First-principles data

When B on Si's site at the 90° Shockley partial in Si (space group Fd-3m) (Burgers vector 1/6⟨112⟩, line along ⟨110⟩, glide plane (111), core structure: glide set, with the double-period reconstruction, one defect per 15.4 Å of line) is calculated with dielectric-dependent r2SCAN hybrid on r2SCAN geometries (remark: the same calculation in r2SCAN missed its lab check), the binding energy to the dislocation in charge state -1 (positive = attractive) is 0.41 eV.